According to r²SCAN, ThAsN (P4/nmm) (no spin) has a ρ$_{calc}$ of 8.39 g/cm^3, a cohesive energy of 6.04 eV per atom and a density of states at the Fermi energy of 0.227 per eV per atom.